Calculated properties

When a (100) film of ScPd7Ge2 (about 8 Å thick (on the ordered crystal's own axes), with Pt for the outermost Pd) is calculated with DFT (PBEsol), the average nearest-neighbor distance is 2.520 Å, the z$_{max}$ − z$_{min}$ of the atomic positions is 6.402 Å and the d$_{NN}$ between a substituted site and the rest of the film is 2.457 Å. We ran r2SCAN meta-GGA on a (010) slab of barytocalcite BaC$_2$CaO$_6$ (slab thickness = 10.4 Å) and found that its average nearest-neighbor distance is 1.520 Å, its film thickness t from the outermost nuclear positions is 9.934 Å and its shortest interatomic distance d$_{min}$ is 1.261 Å. We ran r2SCAN meta-GGA on a (100) slab of Cu$_2$InSc$_2$ [P4/mbm] (slab thickness = 10.7 Å) and found that its average nearest-neighbor distance is 2.628 Å, its film thickness t from the outermost nuclear positions is 9.261 Å and its shortest interatomic distance d$_{min}$ is 2.477 Å. When a slab cut parallel to the (101) plane of NiPtTa$_4$ (thickness ~8 Å, Cu replacing the outermost Ni atoms) is calculated with DFT (PBEsol), the average nearest-neighbor distance is 2.558 Å, the z$_{max}$ − z$_{min}$ of the atomic positions is 6.216 Å and the d$_{NN}$ between a substituted site and the rest of the film is 2.524 Å.